Calculated properties

crystal, system, theory, remark, result
low-density a-InGaZnO4 model with ρ = 4.75 g·cm⁻³, "In atom (neighbours O at 2.07, 2.12, 2.17, 2.20 and 2.22 Å; nearest metal Zn at 2.89 Å; 3.71 Å from the defect) at an O vacancy holding one H (charge 0; as H on metal; the missing O was bonded to 3 In; nearest metals In at 1.8 Å, In at 2.0 Å, In at 2.2 Å, Zn at 3.1 Å and Zn at 3.3 Å)", LAK on r2SCAN geometries, not checked against measurements; a learned potential made the glass; it may ionize in a larger cell; the isotropic part lacks core polarization; this form is never the stable one in HSE06, isotropic ¹¹⁵In HFCC 34.2 MHz; A_min(¹¹⁵In) (hyperfine principal value of smallest magnitude) 33.5 MHz; ¹¹⁵In A-tensor principal value (middle by absolute value) 33.7 MHz; ¹¹⁵In A-tensor principal value (largest by absolute value) 35.5 MHz
amorphous InGaZnO_x (In/Ga/Zn molar ratio 1/4/1), "O atom (neighbours Ga at 1.82 Å (which has 4 O), In at 2.11 Å (5 O), In at 2.35 Å (5 O); 2.78 Å from the defect) at interstitial H (charge -1; as H on metal; nearest metals Ga at 1.6 Å, Ga at 2.1 Å, In at 3.1 Å, Ga at 3.3 Å and Ga at 3.4 Å)", LAK on r2SCAN geometries, such values missed their lab check; a learned potential made the glass; usually not the lowest form at this charge; includes a lasting rearrangement of the glass, ¹⁷O quadrupole coupling constant (C_Q) 4.62 MHz; EFG tensor asymmetry 0.54
4H-SiC, "boron–scandium defect pair (B_C–Sc_Si), in its lowest form at each charge", DFT-HSE06, the pair may not be bound; not checked against measurements, "change in defect formation energy at -1.5% volumetric strain under hydrostatic deformation, charge state -2, Fermi level at the VBM 321 meV; change in defect formation energy at +1.5% volumetric strain under hydrostatic deformation, charge state -2, Fermi level at the VBM -317 meV; strain-induced shift in formation energy under -2% in-plane biaxial strain on (001), q = -2, E_F = E_VBM 824 meV; strain-induced shift in formation energy under +2% in-plane biaxial strain on (001), q = -2, E_F = E_VBM -1167 meV; E_form(ε = -1%) − E_form(ε = 0), uniaxial σ ∥ [100], q = -2, E_F = E_V, lowest-energy orientation 55 meV; E_form(ε = +1%) − E_form(ε = 0), uniaxial σ ∥ [100], q = -2, E_F = E_V, lowest-energy orientation -272 meV"
OH-terminated α-cristobalite SiO2(101) bearing 4.9 single Si–OH groups per square nanometer, "N atom (in NH; bonded to H, and to O of the surface; accepting an H bond from O) of reacted atomic N (turned into NH (with H from the slab, on O)), coverage 0.61 per nm²", r2SCAN on r2SCAN+rVV10 geometries, "other products may be lower; less sure, as electrons probably drifted into a level that the hole pulls down", atoms-in-molecules (AIM) charge on N with the core vacancy present and its charge counted -0.42 e; local spin moment of N in the presence of the core hole 0.26 μB; increase in the adsorbate's Bader electron population with the core hole (an overestimate of the charge transfer) 0.88